First-principles data

Crystal  Symmetry  System  Method  Remark  Result
Mg2C3  C2/m, monoclinic  (010) face, 14.0 Å thick  DFT-r2SCAN  -  surface energy 0.78 J m-2
HfPt2  -  slab cut parallel to the (101) plane, thickness ≈ 13 Å, indexed as {301} in the underlying tetragonal cell, Cu substituted for the outermost Pt  DFT-PBEsol  -  average distance from each atom to its closest neighbor 2.660 Å; out-of-plane distance between the outermost atoms 11.16 Å; distance from a substituted site to the nearest host atom in the film 2.540 Å
Rb4IrO4  C2/m  (010) surface, 9.7 Å film  DFT (LDA)  -  work function 2.81 eV
Mn5Al8  R3m, rhombohedral  Ni_{Mn} (next to 8 Al and 4 Mn), site fraction 1/10  PBEsol+DMFT  -  largest local d moment surviving at long times in the paramagnet 0.643 Bohr magnetons; maximum short-time (τ = 0) d-shell moment 2.083 Bohr magnetons
InAl2BP4  C2  Si substituting for B, 1 in 6  DFT-HSE06  -  computed largest eigenvalue gap in the neighborhood of the Fermi level 0.862 eV; computed occupied-unoccupied gap 0.000 eV
RbLiGeF6  P312  (11-20) surface, 7.8 Å film  DFT-PBEsol  -  surface energy 0.61 J m-2
Sr6RhPt  P-31c, trigonal  Al_{Pt}, site fraction 1/4  DFT-r2SCAN  -  energy of substitution 2.47 eV
Sc2Co3Ga  P63/mmc, hexagonal  (10-10) face, 8.6 Å thick  DFT-HSE06  -  net magnetic moment μ 0.69 μ_B/atom
BaRh2F12  P-1  sheet, 1 layer  rVV10  -  work function 8.74 eV
Sc2C  P-3m1, trigonal  (10-10) face, 11.4 Å thick  MS-PBEl  doubtful: it includes the strain energy of another functional's geometry  surface energy 1.56 J m-2
ZrV2B2  I4/mmm, tetragonal  Ta_{V}, site fraction 1/10  DFT-r2SCAN  -  energy of substitution 0.69 eV
Sc2HfZn6  P6/mmm, hexagonal  -  PET-OMAD-S (machine-learned potential)  -  Hill shear modulus 54.19 GPa; isotropic Young's modulus in the Voigt–Reuss–Hill (VRH) scheme 135.5 GPa; elastic modulus C11 187.1 GPa; elastic modulus C12 54.30 GPa; elastic modulus C13 57.07 GPa; elastic modulus C33 119.8 GPa
Sc3CuZn3Si2  P31m, trigonal  Sn_{Si}, site fraction 1/6  DFT-PBEsol  -  energy of substitution 0.80 eV
ZrAg2In  P4mm, tetragonal  (110) face, 4.5 Å thick  r²SCAN+D3(BJ)-ATM  -  work function 4.14 eV
Ti4AlC2S  P-6m2  (11-20) surface, 6.2 Å film  HISS  doubtful: it includes the strain energy of another functional's geometry  surface energy 2.56 J m-2
ordered Sn0.4375Ge0.375Si0.1875  P3m1, trigonal  V_{Sn}[0] (site 7 of 7), cell size N_atoms = 48  DFT-r2SCAN  -  mean outward relaxation of the nearest neighbours around the defect -0.557 Å; maximum change in position of a host atom 0.616 Å